Computed values

Compound  Symmetry  Case  Method  Result
GaAlCuTe₄  P222  -  HSE06  DOS near E_F (about ±0.2 eV) 0.383 states/eV per atom
HgPb₂O₂Cl₂  C2/m  -1.2% (010) biaxial strain  r²SCAN+rVV10  calculated E_g 2.47 eV
HfSnK₂Se₄  P2/m  ordered P2/m structure with 46% unlike-atom pairs  r²SCAN  calculated E_g 0.22 eV
GaRh₃Ge₂  P6/mmm  -  MACE-MPA-0 (machine-learned potential)  polycrystalline shear modulus in the Voigt-Reuss-Hill approximation 68.17 GPa; E_VRH 178.2 GPa; elastic constant C11 245.7 GPa; elastic constant C12 100.3 GPa; elastic constant C13 98.64 GPa; elastic constant C33 299.8 GPa
YS  P6₃/mmc  initialized in the NiAs-type phase  r²SCAN  DOS near E_F (about ±0.2 eV) 0.493 states/eV per atom; average v_F 5.099 10⁵ m/s; relative energy (rocksalt phase = 0) 123.2 meV per atom
Zn₂ZrHf₅O₂  Amm2  under 16 GPa pressure  OFR2  DOS near E_F (about ±0.2 eV) 0.601 states/eV per atom
C₄₈H₂₀I₄  P-1  -  OFR2  calculated direct band gap 2.128 eV
Cr3Rh13  Amm2  at 8 GPa  mBEEF  magnetic moment 0.31 μB/atom